First-principles data

At the r2SCAN+rVV10 level, wurtzite-structure AlN with 4.17% of its cation sites occupied by B (zero stress, single Al₄₆B₂N₄₈ SQS, monodomain state) shows a frozen-ion piezoelectric stress coefficient e33 of -0.44 C m⁻², an e33^int of 1.91 C m⁻² and a clamped-ion elastic constant C33 of 485 GPa.

According to r2SCAN+rVV10, polar o-ZrO₂ (Pca21) with 12.5% La on the cation sublattice, 3.12% compensating vacancies on the O sublattice and sequential dopant filling of neighboring cation planes normal to the a axis (stress-free Zr₂₈La₄O₆₂ cell, monodomain, 1 = long axis, 3 = polarization direction with fluorite as the nonpolar reference) (remark: a more distorted form of the stress-free polar phase is lower) has a frozen-ion piezoelectric stress coefficient e33 of 0.46 C m⁻², an e33^int of -1.33 C m⁻² and a clamped-ion elastic constant C33 of 402 GPa.

According to r2SCAN+rVV10, polar orthorhombic (Pca21) Hf0.5Zr0.5O2 with N on 3.12% of the anion sites and compensating vacancies on 1.56% of the O sites ((001) film at 0% biaxial strain, one quasi-random Hf16Zr16O61N2 cell, single domain, axis 1 the long one and 3 along the polarization as counted from fluorite) has a frozen-ion piezoelectric stress coefficient e33 of 0.61 C m⁻², an e33^int of -1.77 C m⁻² and a clamped-ion elastic constant C33 of 441 GPa.

According to r2SCAN+rVV10, yttrium-doped Hf₀.₅Zr₀.₅O₂ in the polar Pca2_1 phase, Y on 12.5% of cation sites with compensating V_O on 3.12% of O sites ((001) film, 0% biaxial strain, Hf₁₄Zr₁₄Y₄O₆₂ SQS cell, single domain, axis 1 = long axis, axis 3 ∥ P (fluorite reference)) has a frozen-ion piezoelectric stress coefficient e33 of 0.50 C m⁻², an e33^int of -1.26 C m⁻² and a clamped-ion elastic constant C33 of 423 GPa.

According to r2SCAN+rVV10, polar orthorhombic (Pca21) HfO2 with Gd on 6.25% of the cation sites and compensating vacancies on 1.56% of the O sites ((111) film at +1% biaxial strain, one quasi-random Hf30Gd2O63 cell, single domain, axis 1 the long one and 3 along the polarization as counted from fluorite) has a frozen-ion piezoelectric stress coefficient e33 of 0.57 C m⁻², an e33^int of -1.91 C m⁻² and a clamped-ion elastic constant C33 of 432 GPa.

At the r2SCAN+rVV10 level, polar orthorhombic (Pca21) HfO2 with Al on 12.5% of the cation sites and compensating vacancies on 3.12% of the O sites ((111) film at 0% biaxial strain, one quasi-random Hf28Al4O62 cell, single domain, axis 1 the long one and 3 along the polarization as counted from fluorite) (remark: a more distorted form of the stress-free polar phase is lower) shows a frozen-ion piezoelectric stress coefficient e33 of 0.49 C m⁻², an e33^int of -2.96 C m⁻² and a clamped-ion elastic constant C33 of 452 GPa.

According to r2SCAN+rVV10, wurtzite Al₀.₇₅Sc₀.₂₅N with 6.25% Zn on the cation sublattice compensated by V_N on 2.08% of N sites (zero stress, single Al₃₃Sc₁₂Zn₃N₄₇ SQS, monodomain state) has a frozen-ion piezoelectric stress coefficient e33 of -0.51 C m⁻², an e33^int of 2.54 C m⁻² and a clamped-ion elastic constant C33 of 379 GPa.

According to r2SCAN+rVV10, wurtzite Al₀.₆₇Sc₀.₃₃N with 4.17% Zn on the cation sublattice and 4.17% O on the anion sublattice (zero stress, single Al₃₀Sc₁₆Zn₂N₄₆O₂ SQS, monodomain state) has a frozen-ion piezoelectric stress coefficient e33 of -0.48 C m⁻², an e33^int of 3.36 C m⁻² and a clamped-ion elastic constant C33 of 355 GPa.

At the r2SCAN+rVV10 level, wurtzite-structure BeO with 8.33% of its cation sites occupied by Mg (zero stress, single Be₄₄Mg₄O₄₈ SQS, monodomain state) shows a frozen-ion piezoelectric stress coefficient e33 of -0.52 C m⁻², an e33^int of 1.25 C m⁻² and a clamped-ion elastic constant C33 of 486 GPa.

According to r2SCAN+rVV10, wurtzite-structure Al₀.₈₃Sc₀.₁₇N with 8.33% of its cation sites occupied by Lu (zero stress, single Al₃₆Sc₈Lu₄N₄₈ SQS, monodomain state) has a frozen-ion piezoelectric stress coefficient e33 of -0.49 C m⁻², an e33^int of 2.66 C m⁻² and a clamped-ion elastic constant C33 of 389 GPa.

According to r2SCAN+rVV10, polar orthorhombic (Pca21) Hf0.5Zr0.5O2 with Ga on 18.8% of the cation sites and compensating vacancies on 4.69% of the O sites (stress-free, one quasi-random Hf13Zr13Ga6O61 cell, single domain, axis 1 the long one and 3 along the polarization as counted from fluorite) has a frozen-ion piezoelectric stress coefficient e33 of 0.47 C m⁻², an e33^int of -1.89 C m⁻² and a clamped-ion elastic constant C33 of 414 GPa.

At the r2SCAN+rVV10 level, Ga and Y co-doped wurtzite AlN (16.7% and 16.7% of cation sites, respectively) (zero stress, single Al₃₂Ga₈Y₈N₄₈ SQS, monodomain state) shows a frozen-ion piezoelectric stress coefficient e33 of -0.57 C m⁻², an e33^int of 2.23 C m⁻² and a clamped-ion elastic constant C33 of 405 GPa.

At the r2SCAN+rVV10 level, wurtzite AlN with Sc on 50% of the cation sites ((0001) film at +1% biaxial strain, one quasi-random Al24Sc24N48 cell, single domain) shows a frozen-ion piezoelectric stress coefficient e33 of -0.24 C m⁻², an e33^int of 4.71 C m⁻² and a clamped-ion elastic constant C33 of 314 GPa.

At the r2SCAN+rVV10 level, polar orthorhombic (Pca21) ZrO2 with Ba on 6.25% of the cation sites and compensating vacancies on 3.12% of the O sites (stress-free, one quasi-random Zr30Ba2O62 cell, single domain, axis 1 the long one and 3 along the polarization as counted from fluorite) shows a frozen-ion piezoelectric stress coefficient e33 of 0.56 C m⁻², an e33^int of -2.28 C m⁻² and a clamped-ion elastic constant C33 of 391 GPa.

According to r2SCAN+rVV10, europium-doped Hf₀.₅Zr₀.₅O₂ in the polar Pca2_1 phase, Eu on 6.25% of cation sites with compensating V_O on 1.56% of O sites (zero stress, single Hf₁₅Zr₁₅Eu₂O₆₃ SQS, single domain, axis 1 ∥ long axis, axis 3 ∥ P (fluorite reference)) has a frozen-ion piezoelectric stress coefficient e33 of 0.60 C m⁻², an e33^int of -2.15 C m⁻² and a clamped-ion elastic constant C33 of 426 GPa.

According to r2SCAN+rVV10, ZrO₂ (Pca2₁) doped with Ti at 6.25% of the cation sublattice ((111) film, -1% biaxial strain, Zr₃₀Ti₂O₆₄ SQS cell, single domain, axis 1 = long axis, axis 3 ∥ P (fluorite reference)) has a frozen-ion piezoelectric stress coefficient e33 of 0.67 C m⁻², an e33^int of -2.74 C m⁻² and a clamped-ion elastic constant C33 of 433 GPa.

According to r2SCAN+rVV10, Be and Ti co-doped wurtzite AlN (25% and 25% of cation sites, respectively) (zero stress, single Al₂₄Be₁₂Ti₁₂N₄₈ SQS, monodomain state) (remark: linear only in small strains) has a frozen-ion piezoelectric stress coefficient e33 of -0.63 C m⁻², an e33^int of 3.42 C m⁻² and a clamped-ion elastic constant C33 of 411 GPa.

At the r2SCAN+rVV10 level, wurtzite-structure AlN with 16.7% of its cation sites occupied by In (zero stress, single Al₄₀In₈N₄₈ SQS, monodomain state) shows a frozen-ion piezoelectric stress coefficient e33 of -0.52 C m⁻², an e33^int of 1.89 C m⁻² and a clamped-ion elastic constant C33 of 450 GPa.

At the r2SCAN+rVV10 level, HfO₂ (Pca2₁) doped with Si at 6.25% of the cation sublattice ((001) film, -3% biaxial strain, Hf₃₀Si₂O₆₄ SQS cell, single domain, axis 1 = long axis, axis 3 ∥ P (fluorite reference)) (remark: functionals disagree widely) shows a frozen-ion piezoelectric stress coefficient e33 of 0.57 C m⁻² and an e33^int of -0.54 C m⁻².

At the r2SCAN+rVV10 level, silicon-doped wurtzite Al₀.₇₅Sc₀.₂₅N (6.25% of the cation sites) with 2.08% compensating cation vacancies ((0001)-oriented film at 0% biaxial strain, single Al₃₂Sc₁₂Si₃N₄₈ special quasirandom structure, monodomain) shows a frozen-ion piezoelectric stress coefficient e33 of -0.50 C m⁻², an e33^int of 2.73 C m⁻² and a clamped-ion elastic constant C33 of 399 GPa.

At the r2SCAN+rVV10 level, wurtzite-structure Ga₀.₇₅Sc₀.₂₅N with 6.25% anion-site occupancy by oxygen and 2.08% charge-compensating metal-site vacancies (zero stress, single Ga₃₅Sc₁₂N₄₅O₃ SQS, monodomain state) shows a frozen-ion piezoelectric stress coefficient e33 of -0.87 C m⁻², an e33^int of 2.40 C m⁻² and a clamped-ion elastic constant C33 of 369 GPa.

According to r2SCAN+rVV10, polar orthorhombic (Pca21) HfO2 with Ca on 3.12% of the cation sites and compensating vacancies on 1.56% of the O sites ((111) film at +1% biaxial strain, one quasi-random Hf31CaO63 cell, single domain, axis 1 the long one and 3 along the polarization as counted from fluorite) has a frozen-ion piezoelectric stress coefficient e33 of 0.58 C m⁻², an e33^int of -1.80 C m⁻² and a clamped-ion elastic constant C33 of 435 GPa.